r2SCAN meta-GGA run on GaS2 in P-1, No. 2 finished: atomic volume = 23.7 Å3/atom